According to PET-OMAD-S (machine-learned potential), ZrNb3Al2C2 (P3m1) has an atomic volume of 14.9 Å³/atom.